Calculated properties

HSE06 run on Ru4Ag2Cu5Ni [Cm] (remark: doubtful: it includes the strain energy of another functional's geometry) finished: Ru2AgCu3–Ru2AgNi3 mixing energy (Amm2 endmembers as reference) = 44.00 meV per atom